formula & space group & theory & result \\
\hline
ScPtTmO₅ & #156 & DFT (r2SCAN) & V/N 11.9 Å³ per atom \\
BiAlMnSc₂ & #63 & r2SCAN+rVV10 & magnetization M 0.00 μB per atom \\
ScSrO & #129 & DFT (r2SCAN) & crystal density 2.94 g cm⁻³; decomposition energy ΔEd (compound minus competing phases) 135 meV/atom; cohesion energy 4.90 eV/atom; density of states at the Fermi level 0.43 per eV per atom \\
ThLaC & #129 & r2SCAN+rVV10 & crystal density 8.36 g cm⁻³; cohesion energy 6.37 eV/atom \\